Crystal  Space group  Case  Functional  Remark  Result
Y2Mo2C3  C2/m  -  TPSS  doubtful: it includes the strain energy of another functional's geometry  formation energy from the elements -0.47 eV atom⁻¹
Cu<sub>9</sub>Se<sub>8</sub>  No. 225  -  SevenNet-l3i5 (machine-learned potential)  -  longitudinal sound velocity v<sub>l</sub> (polycrystalline) 3.338 km/s; aggregate shear-wave velocity V<sub>S</sub> 1.089 km/s; Debye temperature Θ<sub>D</sub> from the average sound velocity 137.5 K
MnAg<sub>2</sub>MgO<sub>4</sub>  No. 10  (001) plane strained biaxially by -0.75%  DFT-PBEsol  -  magnetic moment per atom 0.38 μ_B/atom
CaMn2O5  Pmmn  +3% uniaxial strain along [001]  DFT (r2SCAN)  -  volume per atom 10.5 A^3/atom